DFT results

## non-crystalline In–Ga–Zn oxide with [In]:[Ga]:[Zn] = 1:3:2, O atom (bonded to 1 In and 2 Ga; 3.25 Å from the defect) at an O vacancy (charge +2; the missing O was bonded to 2 In and 1 Ga; nearest metals Ga at 2.0 Å, Ga at 2.4 Å, In at 2.4 Å, In at 3.0 Å and Ga at 3.0 Å)
LAK on r2SCAN geometries results
remark: such values missed their lab check; a learned potential made the glass; includes a lasting rearrangement of the glass
¹⁷O quadrupolar coupling constant C_Q: 5.47 MHz

## amorphous Al2O3 with 7.2 OH per nm², reaction SiMe3Cl → SiMe3* + Cl* (SiMe3Cl = chlorotrimethylsilane), 1.11 nm² cell
ωB97M-V//r2SCAN+rVV10 results
remark: r2SCAN+rVV10 missed its lab check on barriers; one patch of a glass that a learned potential made; the slab has a lower form
barrier height measured from the adsorbed state: 1.10 eV
ETS relative to the separated reactants: 0.35 eV

## diamond-cubic germanium, O_i–O_i center, at the measured lattice, charge 0, Cs symmetry, local vibrational mode: the highest of 4, shared by the defect's O and O
r²SCAN results
proportion of the vibrational mode's kinetic energy carried by one atom of the defect's oxygen pair: 0.54
proportion of the vibrational mode's kinetic energy carried by the other atom of the defect's O pair: 0.38
kinetic energy distribution (KED) fraction for one germanium atom 1.77 Å from the defect's oxygen: 0.05
kinetic energy distribution (KED) fraction for one germanium atom 1.80 Å from the defect's oxygen: 0.02
angular deviation from ⟨111⟩ of the motion of one atom of the defect's oxygen pair: 11 deg

## MgF2(110), reaction Mg* + 2 F* + Hhfac(g) → Mg vacancy + MgF(hfac)(g) + HF(g) at a top Mg atom (originally bonded to 5 F), 1.58 nm² cell
r2SCAN+rVV10 results
remark: this method missed its lab check on which materials etch
overall reaction energy per atom removed: 5.29 eV

## amorphous InGaZnO4 of low density (5.53 g/cm³), Ga atom (bonded to 4 O; 3.69 Å from the defect) at interstitial H (charge -1; as H on metal; nearest metals In at 1.7 Å, Ga at 2.9 Å, In at 2.9 Å, Ga at 3.4 Å and Ga at 3.5 Å)
r²SCAN results
remark: not checked against measurements; a learned potential made the glass; usually not the lowest form at this charge; includes a lasting rearrangement of the glass; without the cell's charged background, about 0.2 eV higher per unit of positive charge; with the core hole its sign may differ
Ga 1s binding energy shift in the initial-state approximation, relative to the Ga mean in the pristine film: -0.13 eV
initial-state Ga 1s core-level shift (CLS) from the same atom's binding energy in the pristine structure: 0.06 eV

## isolated neutral O–La diatomic system, head-on impact, CM-frame energies, lowest electronic state obtained
scalar-relativistic r2SCAN results
remark: not checked against measurements; the basis may hold a barely bound electron too tightly
distance of closest approach at 3000 eV: 0.3123 angstrom

## amorphous Ta2O5 with 4.7 OH per nm², reaction pyridine → C5H5N(H)* (in which the surface's O-H bond parts, with what it took from the surface in brackets), 1.27 nm² cell, gas at 10 Pa
transition-state theory on optB88-vdW//r2SCAN+rVV10 results
remark: r2SCAN+rVV10 missed its lab check on sticking probabilities; from a constrained structure, not a true saddle; one patch of a glass that a learned potential made; the product can fall back, so it assumes a further step that takes 1 s; the product isn't quite the equation's; the slab has a lower form; with estimated vibrations
log10 of the site-normalised net rate (s⁻¹) at 150 °C, parallel reactions not considered: -2.9
log10 of the site-normalised net rate (s⁻¹) at 250 °C, parallel reactions not considered: -2.6
log10 of the site-normalised net rate (s⁻¹) at 350 °C, parallel reactions not considered: -3.7
log10 of the site-normalised net rate (s⁻¹) at 450 °C, parallel reactions not considered: -5.0

## hexagonal lanthanum(III) oxide [P-3m1], v_La defect, total spin moment of 1 μB in the -2 charge state and 0 μB in the -3 charge state
r²SCAN results
remark: one charge is never the lowest (negative U); the host also self-traps holes; from an extrapolated curve; such barriers missed their lab check, and real ones can be far lower
classical hole-capture energy barrier from the crossing of the configuration-coordinate curves, initial charge -3: 0.04 eV
Marcus-theory energy barrier to hole capture, initial charge -3: 0.09 eV

## diamond cubic Si [Fd-3m], Pt on Si's site next to interstitial H, charge +1, Cs symmetry, local vibrational mode: the highest of 2, mainly a stretch of Pt-H
RPBE at r2SCAN's lattice results
remark: the structure may be metastable in r2SCAN; may depend on the cell's size and k-points
harmonic wavenumber: 1697 cm^-1

## the gas-phase dissociative electron attachment e⁻ + SiMe2(nBu) → SiMe(nBu)⁻ + CH3
B2GP-PLYP-D3(BJ)//ωB97X-D3(BJ) results
remark: not checked against measurements
reaction threshold energy from thermochemistry at 0 K: 2.25 eV

## bare Mo(110) slab, reaction TaCl5 → TaCl2* + Cl* + Cl* + Cl* (in which further bonds part too), at a gas pressure of 10 Pa, in a 1.12 nm² simulation cell
transition-state theory on optB88-vdW//r2SCAN+rVV10 results
remark: r2SCAN+rVV10 missed its lab check on sticking probabilities; a higher saddle may lie on the way; an upper limit; no saddle was found; other bonds change too
log10 of the site-normalised net rate (s⁻¹) at 150 °C, parallel reactions not considered: 4.1
log10 of the site-normalised net rate (s⁻¹) at 250 °C, parallel reactions not considered: 4.1
log10 of the site-normalised net rate (s⁻¹) at 350 °C, parallel reactions not considered: 4.0
log10 of the site-normalised net rate (s⁻¹) at 450 °C, parallel reactions not considered: 4.0

## Y-doped polar orthorhombic (Pca2_1) Hf0.5Zr0.5O2 with Y on 6.25% of cation sites, compensating vacancies on 1.56% and uncompensated vacancies on 1.56% of the O sites, unstressed, a single quasi-random Hf15Zr15Y2O62 supercell, uniform P reversal in which polar and spacer layers trade places
DFT-LDA results
remark: not checked against measurements; an electronic state is unsure
switching barrier Eb: 39.5 meV per formula unit
energy of the switched state relative to the initial state, with the dopant sites unchanged: 15.5 meV per formula unit
c-axis spontaneous polarization, half the polarization change on switching: 48.3 μC/cm²